| Formula | Space group | System | Theory | Remark | Log10 of the vacancies per host atom needed to trap half of the H (100 °C) | Log10 of the vacancies per host atom needed to trap half of the H (400 °C) | Log10 of the vacancies per host atom needed to trap half of the H (800 °C) |
|---|---|---|---|---|---|---|---|
| trinickel silicide | Pm-3m | H at a vacancy trap on the Ni sublattice | PBEsol on rescaled r2SCAN geometries | not checked against measurements | -6.9 | -4.2 | -3.0 |